Calculated properties

ilmenite-type LiNbO3 [R-3, No. 148], Nb(Li)^{0}, 40-atom cell; GGA-PBEsol; M_tot per cell 1.991 μ_B
wurtzite InP [P63mc], neutral In-on-P antisite, 36-atom cell; HSEsol; M_tot per cell 2 μ_B; max. atomic spin moment ms 0.319 μ_B
SSeZn2 [P3m1, No. 156], P(Se) (site 3 of 3), 16.7% P; GGA-PBEsol (remark: doubtful); M_tot per cell 0.120 μ_B; max. atomic spin moment ms 0.021 μ_B
Ca2N2Zn [I4/mmm, No. 139], Va(Zn)^{0}, 25-atom cell; GGA-PBEsol (remark: doubtful: the moment doesn't fit the electron count, so bands are partly filled on this k-mesh); M_tot per cell 1.434 μ_B; max. atomic spin moment ms 0.377 μ_B
TiO2-II [Pbcn], N substituting for O, 1 in 16; WC; M_tot per cell 1 μ_B; max. atomic spin moment ms 0.264 μ_B
Mg5Zn3O8 [R3m], F substituting for O (site 3 of 8), 4.17% F; GGA-PBE (remark: doubtful); M_tot per cell 0.000 μ_B; max. atomic spin moment ms 0.000 μ_B
GaN5Sr6 [P6_3/mcm, No. 193], Va(Sr)^{0}, 24-atom cell; WC; M_tot per cell 1.999 μ_B; max. atomic spin moment ms 0.490 μ_B
hexagonal CrSi2, Nb(Cr), 1 in 9; mBJ (remark: doubtful: the moment doesn't fit the electron count, so bands are partly filled on this k-mesh); M_tot per cell 0.805 μ_B; max. atomic spin moment ms 0.192 μ_B
Li2O2Pd [Immm, No. 71], Va(Pd)^{0}, 45-atom cell; r²SCAN (remark: doubtful: the moment doesn't fit the electron count, so bands are partly filled on this k-mesh); M_tot per cell 1.801 μ_B; max. atomic spin moment ms 0.286 μ_B
Ga4SSe3 [P3m1, No. 156], Va(Ga)^{0} (site 4 of 4), 32-atom cell; PBE+D3(BJ) (remark: doubtful: the moment doesn't fit the electron count, so bands are partly filled on this k-mesh); M_tot per cell 0.555 μ_B; max. atomic spin moment ms 0.036 μ_B
Br2NbSSe [C2/m, No. 12], Sb(S), 1 in 6; GGA-PBE; M_tot per cell 0.999 μ_B; max. atomic spin moment ms 0.300 μ_B
Li3Al2GaO6 [C2/m], neutral Li vacancy (site 1 of 2), 48-atom cell; r²SCAN; M_tot per cell 1 μ_B; max. atomic spin moment ms 0.116 μ_B
InGaO3 [R-3], neutral Ga vacancy, 40-atom cell; GGA-PBEsol; M_tot per cell 2.999 μ_B; max. atomic spin moment ms 0.374 μ_B
AlGaP2 [P3m1, No. 156], Si(P) (next to 3 Al and 1 Ga), 1 in 18; HSE (remark: doubtful); M_tot per cell 1 μ_B
WMoSe2Te2 [P3m1], neutral Te vacancy (next to 3 Mo), 24-atom cell; r2SCAN+rVV10 (remark: doubtful); M_tot per cell 0.122 μ_B; max. atomic spin moment ms 0.050 μ_B
beta-Ge3N4 [P63/m], neutral N vacancy (site 2 of 2), 28-atom cell; optB86b-vdW (remark: doubtful); M_tot per cell 0.388 μ_B; max. atomic spin moment ms 0.069 μ_B
Al2BrClSe2 [Pmm2, No. 25], Te(Br), under -1.2% of biaxial strain in the (001) plane (on the ordered crystal's own axes), 1 in 4; r2SCAN+D3(BJ) (remark: doubtful: the moment doesn't fit the electron count, so bands are partly filled on this k-mesh); M_tot per cell 0.778 μ_B; max. atomic spin moment ms 0.278 μ_B
N8Si3Ti3 [P-6, No. 174], Sb(Ti), 1 in 6; GGA-PBE (remark: doubtful); M_tot per cell 0.111 μ_B; max. atomic spin moment ms 0.018 μ_B
Al6As5Sb [P3m1, No. 156], Ge(As) (site 2 of 5), 1 in 20; PBE+D3(BJ) (remark: doubtful); M_tot per cell 0.407 μ_B; max. atomic spin moment ms 0.055 μ_B
ZrTi3O8 [P2], N substituting for O (site 3 of 4), 1 in 16; r²SCAN; M_tot per cell 1 μ_B; max. atomic spin moment ms 0.612 μ_B
Al3GaP4 [P-43m, No. 215], Va(Al)^{0}, 32-atom cell; GGA-PBEsol (remark: doubtful: the moment doesn't fit the electron count, so bands are partly filled on this k-mesh); M_tot per cell 1.889 μ_B; max. atomic spin moment ms 0.177 μ_B
AsGa2In2P3 [R3m, No. 160], Ge(P) (site 1 of 3), 8.33% Ge; GGA-PBE (remark: doubtful); M_tot per cell 0.235 μ_B; max. atomic spin moment ms 0.017 μ_B
CdH2O2, P(O) in a sheet, 12.5% P; RPBE (remark: doubtful); M_tot per cell 1 μ_B; max. atomic spin moment ms 0.265 μ_B
GaMg2P4V [I-4, No. 82], Va(Ga)^{0}, 32-atom cell; r2SCAN+D3(BJ)-ATM; M_tot per cell 3 μ_B; max. atomic spin moment ms 1.012 μ_B